compound  symmetry  case  theory  remark  migration barrier (along [010]) [eV]  upper bound on the migration barrier (in all three dimensions) [eV]  top of the highest hop in which the guest moves (above the lowest guest-vacancy pair) [eV]  solute-vacancy binding energy (positive if they attract) [eV]
W  Pm-3n  vacancy-mediated migration of Sc, substituting for W, as a complex with a vacant W site  PBEsol on r2SCAN geometries  not checked against measurements  3.49  3.56  3.49  0.70